First-principles data

Q: What does rev-vdW-DF2 give for CdSnSeTe (P-6m2)?
A: The average volume per atom is 36 Å³ per atom.

Task: estimate the MACE-MPA-0+D3(BJ) (machine-learned potential) result for Hf3Zr2S3Se7 (P3m1) (+0.75% (0001) biaxial strain).
Answer: average volume per atom 24 Å³ per atom

Task: estimate the DFT-PBE result for MgCu2TiO4 (C2/m) (+3% (100) biaxial strain) (remark: doubtful).
Answer: directionally averaged hole effective mass (harmonic mean) 3.490 m_e

Task: estimate the HSE06@PBE result for NaYF4 (R-3m).
Answer: calculated bandgap 8.8 eV

Task: estimate the DFT-PBE result for TaVO4 (Cmmm) (antiferromagnetic order between adjacent (010) planes).
Answer: D(E) averaged from about 0.4 eV below to about 0.4 eV above EF 0.514 states/eV per atom, highest spin magnetic moment among all atomic sites 1.741 Bohr magnetons and total energy referenced to the ferromagnetically initialised calculation 28.58 meV per V atom

Task: estimate the DFT (r2SCAN) result for zinc-blende GaN (F-43m) (at 6 GPa).
Answer: calculated bandgap 2.3 eV
As measured, GaN (sphalerite, F-43m) at ambient pressure has a band gap of 3.27 eV.

Q: What does DFT-PBEsol give for ZrBi (P63/mmc)?
A: The softest optical mode frequency at q = 0 (negative if unstable) is 66.95 1/cm.

Task: estimate the DFT-PBEsol result for Li2AlPTe (P4/mmm).
Answer: D(E) averaged from about 0.2 eV below to about 0.2 eV above EF 0.186 states/eV per atom

Task: estimate the DFT-PBEsol result for Ta2NbSi6 (C222) (+2.4% uniaxial strain along [010], other dimensions held).
Answer: D(E) averaged from about 0.2 eV below to about 0.2 eV above EF 0.345 states/eV per atom, elastic strain energy 9.081 meV/atom and longitudinal stress in uniaxial tension (+) or compression (−) 8.302 GPa

Task: estimate the DFT-PBE result for MnCoNi6 (C2/m) (+0.5% (001) biaxial strain).
Answer: average volume per atom 11 Å³ per atom

Q: What does DFT-PBEsol give for SrPbZr2O6 (I-42m) (+1.5% (001) biaxial strain)?
A: The softest optical mode frequency at q = 0 (negative if unstable) is -105.9 1/cm.

Q: What does mBJ give for AlCu2GaO4 (P-3m1)?
A: The electron effective mass is 0.64 m_e.

Task: estimate the DFT-PBE result for La2Pd7Ni2Sb3 (Cmcm).
Answer: average volume per atom 19 Å³ per atom

Q: What does GW (G0W0@PBE) give for Cu2ScGaO4 (P-3m1)?
A: The calculated bandgap is 2.0 eV.

Task: estimate the DFT-PBE result for WTiSi2 (Pmc21).
Answer: formation energy from the elements -0.4 eV atom⁻¹

Task: estimate the PET-OMat-S (machine-learned potential) result for HfMoNbN3 (Imm2) (remark: without LO-TO splitting).
Answer: highest optical phonon frequency at Γ 620 1/cm

Task: estimate the DFT-PBE result for CuAg2Sn (Fm-3m) (lattice fixed to that of LiAg2Sn).
Answer: average distance from each atom to its closest neighbor 2.894 Å and average of the 8 shortest interatomic distances from the Cu site 2.894 Å

Task: estimate the DFT (r2SCAN) result for Pb4Zr2Sb2O13 (Imm2) (at 6 GPa).
Answer: electron effective mass 0.35 m_e

Q: What does PET-OMat-S (machine-learned potential) give for TiMoSi4 (F222) (+4.5% uniaxial deformation along [001])?
A: The average volume per atom is 14 Å³ per atom.

Task: estimate the hybrid DFT (HSE06) result for WSeTe (P63mc) (-2.25% (0001) biaxial strain).
Answer: calculated direct band gap 1.775 eV

Q: What does DFT-PBE give for TiMoB3 (Cmcm)?
A: The calculated bandgap is 0.0 eV.

Q: What does DFT-PBE give for ordered Rb0.5K0.5Ag (Fm-3m) (at 2 GPa)?
A: The D(E) averaged from about 0.2 eV below to about 0.2 eV above EF is 0.144 states/eV per atom.

Task: estimate the DFT (r2SCAN) result for GaAl2As3 (P3m1).
Answer: average volume per atom 23 Å³ per atom

Task: estimate the DFT-PBEsol result for BiInN2 (P4/mmm).
Answer: formation energy from the elements 0.5 eV atom⁻¹